DFT results

r2SCAN+rVV10 gives the W/o-Hf0.5Zr0.5O2/W stack in short circuit ((001)-oriented Pca2_1 film, (110)-oriented metal) (8 cation planes thick, ordered alloy, bcc W strained to fit the film, abrupt single-domain model, polarization counted from cubic fluorite, with Ti in place of the metal of the electrode's first plane at its top interface, polarized away from the top interface, at the interface that the polarization points toward) (remark: not checked against measurements) a distance between the film's outermost cation plane and the first electrode plane of 2.54 angstrom, a corrugation of the electrode plane nearest the film of 0.34 angstrom, a σ_Bader (electrode half next to the interface) of -0.25 e/nm², an average Bader charge of the film's outermost O atoms of -1.26 e and a maximum height of the film's O atoms above its outermost cation plane of 0.87 angstrom.